SnAlSbO$_6$ (space group P312, #149) by r2SCAN => bulk modulus B 215 GPa
HfZrO (space group P31m) by r2SCAN => bulk modulus B 177 GPa
In$_2$ScS$_4$ (space group Imma, #74) by r²SCAN+rVV10 => bulk modulus B 66 GPa
Li4MoO5 (space group P-1) by r²SCAN+U => bulk modulus B 88 GPa
Rh$_3$Mg$_2$Dy (space group P-3m1, #164) by PBEsol => bulk modulus B 126 GPa
W$_3$HfO$_8$ (space group P3m1, #156) by r2SCAN => bulk modulus B 216 GPa
Y2InSbO7 (space group Imma) by r2SCAN => bulk modulus B 178 GPa
BeLa$_2$O$_4$ (space group Pnma, #62) by r2SCAN => bulk modulus B 113 GPa
AlBP$_2$ (space group I-42d, #122) by r²SCAN+rVV10 => bulk modulus B 122 GPa
Fe$_4$CsTe$_4$ (space group Cmmm, #65) by r2SCAN => bulk modulus B 18 GPa
LiBSe$_2$ (space group P-4m2, #115) by r²SCAN+rVV10 => bulk modulus B 64 GPa
VRh$_2$O$_6$ (space group P4$_2$/mnm, #136) by r2SCAN => bulk modulus B 259 GPa
Hf$_2$Lu$_2$N$_3$ (space group C2/m, #12) by r2SCAN => bulk modulus B 179 GPa
SnGa$_2$ZnIr$_2$RuGe (space group Pnn2, #34) by r2SCAN => bulk modulus B 155 GPa
IrLa$_2$Si (space group Amm2, #38) by r2SCAN => bulk modulus B 77 GPa
TiZrN$_2$ (space group R-3m, #166) by r2SCAN => bulk modulus B 270 GPa